| Crystal | Symmetry | Case | Method | Remark | Result |
|---|---|---|---|---|---|
| Au2Cu2AgNi3 | R3m, no. 160 | - | DFT (r2SCAN) | - | electronic density of states near the Fermi level (within about 0.2 eV) 0.756 states/eV per atom |
| RuHf6TeSe | P-6, no. 174 | - | hybrid DFT (HSE06) | - | electronic density of states near the Fermi level (within about 0.2 eV) 0.423 states/eV per atom |
| ZnPt4Hf2Mg | R-3m, no. 166 | uniaxial strain ∥ [0001]: +1.2% | OFR2 | - | electronic density of states near the Fermi level (within about 0.2 eV) 0.490 states/eV per atom |
| TiMn4Al | F-43m | -4.5% biaxial strain in the (111) plane, other dimensions held | DFT (r2SCAN) | - | electronic density of states near the Fermi level (within about 0.2 eV) 1.049 states/eV per atom; total energy per atom referenced to zero strain 91.23 meV per atom; average of the two in-plane principal stresses (tension taken as positive) -29.68 GPa |
| palladium silicide (Pd2Si) | P-62m, no. 189 | ε_biax = -3% in the (11-20) plane, all other strains zero | r2SCAN+SOC | - | electronic density of states near the Fermi level (within about 0.2 eV) 0.185 states/eV per atom |
| Ag2Rh4HfSi | P4/mmm, no. 123 | in the unit cell of HfRh4Zn2Si | DFT-PBEsol | - | electronic density of states near the Fermi level (within about 0.2 eV) 0.565 states/eV per atom; G_VRH 63.46 GPa; isotropic Young's modulus in the Voigt–Reuss–Hill (VRH) scheme 177.5 GPa; elastic stiffness constant C11 387.1 GPa; elastic stiffness constant C12 193.8 GPa; elastic stiffness constant C13 286.2 GPa |
| In2AuTi3 | P4/mmm, no. 123 | - | HSEsol | - | electronic density of states near the Fermi level (within about 0.2 eV) 0.575 states/eV per atom |
| CuLa2N3 | Immm, no. 71 | under biaxial strain of +1.2% in the (100) plane | DFT (r2SCAN) | - | electronic density of states near the Fermi level (within about 0.2 eV) 0.541 states/eV per atom; spin polarization ratio near the Fermi energy -46.60 %; highest spin magnetic moment among all atomic sites 0.137 Bohr magnetons; total energy per atom referenced to zero strain 4.010 meV per atom; average of the two in-plane principal stresses (tension taken as positive) 3.380 GPa |
| SnIn6Ag | P4/mmm, no. 123 | - | DFT (r2SCAN) | doubtful | electronic density of states near the Fermi level (within about 0.2 eV) 0.447 states/eV per atom |
| CuLaO3 | Pm-3m, no. 221 | pressure: 8 GPa | PBEsol+SOC | - | electronic density of states near the Fermi level (within about 0.2 eV) 0.220 states/eV per atom |
| Sc2CoO | R-3m, no. 166 | uniaxially strained by -3% along [0001], zero transverse strain | DFT (r2SCAN) | - | electronic density of states near the Fermi level (within about 0.2 eV) 0.650 states/eV per atom; average Fermi velocity 3.255 10⁵ m/s; total energy per atom referenced to zero strain 9.756 meV per atom; tension-positive uniaxial stress -8.181 GPa |
| Ru5NiMoTi | Pmm2, no. 25 | - | TPSS | - | electronic density of states near the Fermi level (within about 0.2 eV) 0.884 states/eV per atom |
| In2Al3N3P2 | R3m | - | DFT-PBEsol | - | electronic density of states near the Fermi level (within about 0.2 eV) 0.093 states/eV per atom |
| Fe6AlGe | P-6m2 | spins ferromagnetic | DFT-PBEsol | - | electronic density of states near the Fermi level (within about 0.2 eV) 0.724 states/eV per atom; spin polarization ratio near the Fermi energy -16.91 %; G_VRH 72.29 GPa; isotropic Young's modulus in the Voigt–Reuss–Hill (VRH) scheme 191.5 GPa; elastic stiffness constant C11 281.0 GPa; elastic stiffness constant C12 148.3 GPa |
| TiMoMgC | P63mc | on the lattice of TiMoInC | DFT (r2SCAN) | - | electronic density of states near the Fermi level (within about 0.2 eV) 0.685 states/eV per atom |
| AuPt2Te6 | P-31m, no. 162 | - | OFR2 | - | electronic density of states near the Fermi level (within about 0.2 eV) 0.479 states/eV per atom |
| Mo2Hf3C2N3 | R3m, no. 160 | pressure: 7.5 GPa | DFT (LDA) | - | electronic density of states near the Fermi level (within about 0.2 eV) 0.395 states/eV per atom |
| TiTaSi3C5 | Cm, no. 8 | - | EV93 | - | electronic density of states near the Fermi level (within about 0.2 eV) 0.170 states/eV per atom |
| L12 GaPt3 | Pm-3m, no. 221 | +6.75% shear deformation between [110] and [001] | DFT-PBEsol | - | electronic density of states near the Fermi level (within about 0.2 eV) 0.639 states/eV per atom; average Fermi velocity 3.593 10⁵ m/s; total energy per atom referenced to zero strain 23.40 meV per atom; shear stress component 7.491 GPa |
| Sn3Ru2La3 | C2/m, no. 12 | - | hybrid DFT (HSE06) | - | electronic density of states near the Fermi level (within about 0.2 eV) 0.485 states/eV per atom; G_VRH 35.39 GPa; isotropic Young's modulus in the Voigt–Reuss–Hill (VRH) scheme 90.25 GPa; VRH Poisson's ratio 0.275; longitudinal acoustic velocity (polycrystalline average) 3.820 km/s; polycrystalline shear wave velocity 2.128 km/s |
| PbGeSi | P-3m1, no. 164 | under biaxial strain of -1.2% in the (0001) plane | hybrid DFT (HSE06) | - | electronic density of states near the Fermi level (within about 0.2 eV) 0.298 states/eV per atom; average of the two in-plane principal stresses (tension taken as positive) -0.815 GPa |
| Al2Co2RhIrTi2 | P-4m2, no. 115 | - | TM | - | electronic density of states near the Fermi level (within about 0.2 eV) 0.337 states/eV per atom; spin polarization ratio near the Fermi energy 99.67 %; highest spin magnetic moment among all atomic sites 1.071 Bohr magnetons |
| bismuth phosphide (BiP) | P21/m, no. 11 | pressure: 0.5 GPa | hybrid DFT (HSE06) | - | electronic density of states near the Fermi level (within about 0.2 eV) 0.306 states/eV per atom; average Fermi velocity 10.25 10⁵ m/s |
| Rh2CoAl3 | Cmmm | - | DFT-PBEsol | - | electronic density of states near the Fermi level (within about 0.2 eV) 0.367 states/eV per atom |